First-principles data

[r²SCAN+rVV10] Cmcm CrB(010) on P63mc InN(10-10): shortest interatomic distance across the interface = 1.90 Å, interface dipole Δ = -0.25 eV
[r²SCAN+rVV10] I4/mmm Mn2Au(103) on I-42d ZnSnSb2(100): shortest interatomic distance across the interface = 2.55 Å, interface dipole Δ = 0.07 eV
[r²SCAN+rVV10] Ti2O3(01-12)/trigonal Si3N4(10-10) interface: shortest interatomic distance across the interface = 1.69 Å, interface dipole Δ = -1.16 eV
[r²SCAN+rVV10] HoHg(110)/Ca2PI(10-14) interface: shortest interatomic distance across the interface = 2.76 Å, interface dipole Δ = 1.23 eV
[r²SCAN+rVV10] Pd5B2(100)/MoSe2(0001) interface: shortest interatomic distance across the interface = 2.50 Å, interface dipole Δ = 0.21 eV
[r²SCAN+rVV10] cubic GeTe(100)/ZnGa2O4(100) interface: shortest interatomic distance across the interface = 1.90 Å, interface dipole Δ = -0.70 eV
[r²SCAN+rVV10] NbRh3(110)/Ca3PN(110) interface: shortest interatomic distance across the interface = 2.16 Å, interface dipole Δ = 2.93 eV
[r²SCAN+rVV10] TaO2(110)/Pb2O3(10-2) interface: shortest interatomic distance across the interface = 1.75 Å, interface dipole Δ = -1.73 eV
[r²SCAN+rVV10] Sb2Te(0001)/hexagonal ZnS(0001)A [4H polytype] interface: shortest interatomic distance across the interface = 2.44 Å, interface dipole Δ = -0.42 eV
[r²SCAN+rVV10] Lu(10-10)/BaAu2O4(100) interface: shortest interatomic distance across the interface = 2.04 Å, interface dipole Δ = -1.70 eV
[r²SCAN+rVV10] PrCd(100)/SrTiN2(001) interface: shortest interatomic distance across the interface = 2.48 Å, interface dipole Δ = 1.74 eV
[r²SCAN+rVV10] Co2MnAl(110)/AlInAs2(100) [zincblende (110)] interface: shortest interatomic distance across the interface = 2.39 Å, interface dipole Δ = 0.17 eV
[r²SCAN+rVV10] FePt(100)/BP(110) interface: shortest interatomic distance across the interface = 2.14 Å, interface dipole Δ = -0.61 eV
[r²SCAN+rVV10] Li(110)/B6P(10-11) interface: shortest interatomic distance across the interface = 2.06 Å, interface dipole Δ = -1.46 eV
[r²SCAN+rVV10] Zr(10-10)/RbYS2(10-11) interface: shortest interatomic distance across the interface = 2.61 Å, interface dipole Δ = 1.80 eV
[r²SCAN+rVV10] Cu2SnTe3(121)/Mg2SiO4(100) interface: shortest interatomic distance across the interface = 2.29 Å, interface dipole Δ = 1.43 eV